DFT results

[transition-state theory on r2SCAN+rVV10 (no better than guessing on published processes)] clean TiN(100) versus amorphous HfO₂ with a surface OH density of 6.7 per nm², initial uptake of MoO2Cl2 after the inhibitor 3-hexyne (100 Pa; a layer with a one-molecule gap in each cell wherever it stays), precursor at 10 Pa (remark: this method missed its lab check on sticking probabilities; first steps on ideal surfaces, not a film's selectivity; one patch of a glass that a learned potential made; this approach missed its lab check on selectivity; uptake on TiN(100) is rough): log10 of the uptake rate on TiN(100) over that on HfO2 (250 °C) = 0.0, log10 of the uptake rate on TiN(100) over that on HfO2 (400 °C) = 0.0, log10 of the uptake rate on TiN(100) over that on HfO2 (550 °C) = 0.0